DFT results

compound; symmetry; system; method; electronic density of states near the Fermi level (within about 0.2 eV) [states/eV per atom]; strain energy per atom [meV/atom]; uniaxial stress (tension positive) [GPa]
tetragonal IrPt4; I4/m, #87; +2% uniaxial strain along [110]; LDA; 1.518; 4.355; 4.535